Calculated properties

Q: What does r2SCAN+rVV10 give for AlMe3 adsorbed on bare Ru(0001) (undissociated, 0.99 molecules/nm²) (remark: at best metastable, as a reacted form is lower in r2SCAN+rVV10)?
A: The net Bader charge on the adsorbate is 0.41 e and the work function change on adsorption is -1.05 eV.